Computed values

Within r2SCAN, RuPt5 [Amm2] (remark: doubtful: a missing or small moment may come from starting with too little spin, or none) is found to have a D(E) averaged from about 0.4 eV below to about 0.4 eV above EF of 1.537 states/eV per atom.
Within vdW-DF, the (1 0 0) NiPtRhW surface [I-4m2] (7.6 Å thick layer) is found to have a work function of 4.80 eV.
Within r²SCAN+rVV10, a neutral Ni_{P} center in Ni2ScP2 [P-3m1] (30 atoms per supercell, pure elements as reference) is found to have a formation enthalpy of 3.22 eV.
A neutral V_{Ba} center in LaBaNO [Pmc21] (32 atoms per supercell, pure elements as reference) was studied in MACE-MPA-0 (machine-learned potential) (remark: doubtful: it relaxed to a cell whose proportions differ from the given one's by over 8%), where its formation enthalpy equals 2.86 eV.
Within SevenNet-l3i5 (machine-learned potential), Ti2Ge [P-62m] is found to have a ΔEf of -0.63 eV/atom.
Within r2SCAN, vanadium substituting for hafnium in MoHf2O6 [C2/m] (25% V-doped) is found to have an a-axis lattice constant of 15.25 angstrom, a unit-cell edge length b of 3.255 angstrom, a length of lattice vector c of 4.053 angstrom, an average bond length at the dopant site (7 nearest neighbors) of 2.105 angstrom and a ΔV/V (per-atom volumes) of -3.028 %.
Within LDA, a thin (100)-oriented layer of SnTe5 (~11 Å thick, outermost Te replaced by S) is found to have a D(E) averaged from about 0.2 eV below to about 0.2 eV above EF of 0.526 states/eV per atom.
Within SevenNet-0 (machine-learned potential), Mn4Rh8AlSi3 [Pm-3m] is found to have a ΔEf of -0.60 eV/atom.
Within TM, the (0 1 0) Ge2Bi2Se5 surface [Cm] (8.6 Å thick layer) is found to have an electron affinity χ of 4.24 eV.
Within HSE06, the (111) surface of Y6In2C [Fm-3m] (11.2 Å film) (remark: doubtful: it includes the strain energy of another functional's geometry) is found to have a specific surface energy of 1.00 J/m2.
Within HSE06, the (100) surface of Cd5STe4 [I-4m2] (4.5 Å film) is found to have a mean NN distance of 2.675 angstrom, a z_max − z_min of the slab's atomic positions of 3.262 angstrom and a shortest nearest-neighbor distance of 2.451 angstrom.
Within HSE06, a Ca_{La} center in AgLa2F8 [C2/m] (1-in-6 replacement) is found to have a D(E) averaged from about 0.4 eV below to about 0.4 eV above EF of 0.160 states/eV per atom.
NbTa2Si2 [P4/mbm] was studied in PBEsol, where its B0 equals 217 GPa.
Within HSE06, the (3 1 1) L12 Pd3Ti surface [Pm-3m] (7.0 Å thick layer) is found to have a work function of 4.36 eV.
A neutral Cd-on-Mg antisite in Mg2Cd3S5 [Imm2] (30-atom cell, from the pure elements) was studied in HSE06 (remark: doubtful: it includes the strain energy of another functional's geometry), where its formation enthalpy equals 1.62 eV.
Within PBEsol, the (11-20) surface of K2AgAuTe2 [P-6m2] (7.0 Å film) is found to have an ionisation energy of 4.49 eV.